compound & space group & case & method & remark & E$_{surf}$ [J/m^2] \\
\hline
orthorhombic iron aluminum silicide Fe$_{6}$AlSi$_{5}$ & Immm, orthorhombic & (001) surface plane, 5.8 Å slab & PET-OMat-S (machine-learned potential) & - & 1.90 \\
rhombohedral intermetallic SrMgAuAg & R3m, rhombohedral & (11$\bar{2}$0) surface plane, 14.0 Å slab & hybrid DFT (HSE06) & doubtful: it includes the strain energy of another functional's geometry & 0.72 \\
tetragonal intermetallic Zr$_{4}$AgZn & P4/mmm, tetragonal & (110) surface plane, 4.6 Å slab & r²SCAN+D3(BJ)-ATM & - & 1.88 \\
orthorhombic germanium oxide & Pna2$_{1}$, orthorhombic & (010) surface plane, 14.3 Å slab & DFT-PBEsol & - & 1.47 \\
tetragonal potassium gold iodide K$_{5}$AuI$_{4}$ & I4/mmm, tetragonal & (001) surface plane, 17.3 Å slab & SevenNet-l3i5+D3(BJ) (machine-learned potential) & - & 0.16 \\
tetragonal intermetallic V$_{4}$Fe$_{5}$Al & P4/mmm, tetragonal & (110) surface plane, 8.0 Å slab & DFT (r2SCAN) & doubtful & 2.36 \\
tetragonal intermetallic Nb$_{3}$Au$_{2}$ & I4/mmm, tetragonal & (110) surface plane, 4.8 Å slab & PET-OMAD-S (machine-learned potential) & - & 1.74 \\
D019 TiCo$_{3}$ & P6$_{3}$/mmc, hexagonal & (10$\bar{1}$0) surface plane, 8.7 Å slab & MEAM (force field) & - & 2.72 \\
monoclinic In$_{3}$Al$_{2}$NP$_{4}$ & Cm, monoclinic & (010) surface plane, 7.8 Å slab & DFT-PBEsol & - & 0.80 \\
hexagonal tantalum molybdenum silicide TaMoSi & P$\bar{6}$2m, hexagonal & (10$\bar{1}$0) surface plane, 11.9 Å slab & DFT (r2SCAN) & - & 2.91 \\
triclinic KHSe$_{3}$ & P$\bar{1}$, triclinic & (001) surface plane, 12.6 Å slab & DFT (r2SCAN) & doubtful: it includes the strain energy of another functional's geometry & 0.16 \\
monoclinic Y$_{6}$SiTe$_{3}$S$_{2}$ & C2/m, monoclinic & (010) surface plane, 12.2 Å slab & r²SCAN+SOC & doubtful: it includes the strain energy of another functional's geometry & 0.88 \\
tetragonal intermetallic Ag$_{2}$Cu$_{5}$ & I4/mmm, tetragonal & (001) surface plane, 11.9 Å slab & hybrid DFT (HSE06) & doubtful: it includes the strain energy of another functional's geometry & 0.82 \\
trigonal hafnium gallium carbide Hf$_{10}$Ga$_{6}$C & P$\bar{3}$1m, trigonal & (10$\bar{1}$1) surface plane, 8.7 Å slab & DFT (r2SCAN) & - & 2.07 \\
orthorhombic PbSn$_{2}$S$_{2}$Se & Cmc2$_{1}$, orthorhombic & (110) surface plane, 11.3 Å slab & DFT-PBEsol & doubtful: the cell's symmetry or starting geometry may have kept it from a lower structure & 0.15 \\
Ta2WN3 & P-6m2 & (11-20) surface, 4.4 Å film & DFT (r2SCAN) & - & 2.97 \\
orthorhombic calcium magnesium oxide Ca$_{2}$MgO$_{3}$ & Immm, orthorhombic & (001) surface plane, 19.5 Å slab & DFT (r2SCAN) & - & 1.60 \\
tetragonal platinum nickel silicide PtNiSi & P4/nmm, tetragonal & (100) surface plane, 12.4 Å slab & MACE-MPA-0 (machine-learned potential) & - & 1.65 \\
orthorhombic intermetallic Mg$_{2}$La$_{3}$Au$_{3}$Sn & Amm2, orthorhombic & (010) surface plane, 13.1 Å slab & DFT-PBEsol & - & 1.18 \\
monoclinic intermetallic ZrTi$_{4}$Ir & C2/m, monoclinic & (010) surface plane, 9.0 Å slab & hybrid DFT (HSE06) & doubtful: it includes the strain energy of another functional's geometry & 1.98 \\
orthorhombic chromium nickel phosphide CrNiP & Pnma, orthorhombic & (001) surface plane, 10.0 Å slab & DFT (r2SCAN) & not the ground state; doubtful & 1.87 \\
cubic intermetallic HfZrRuRh & F$\bar{4}$3m, cubic & (110) surface plane, 9.1 Å slab & HISS+SOC & doubtful: it includes the strain energy of another functional's geometry & 1.82 \\
tetragonal intermetallic La$_{4}$YSn$_{3}$ & I4/mcm, tetragonal & (101) surface plane, 8.3 Å slab & DFT-PBEsol & - & 0.97 \\
orthorhombic intermetallic V$_{5}$Cu & Cmmm, orthorhombic & (010) surface plane, 6.0 Å slab & hybrid DFT (HSE06) & doubtful: it includes the strain energy of another functional's geometry & 3.30 \\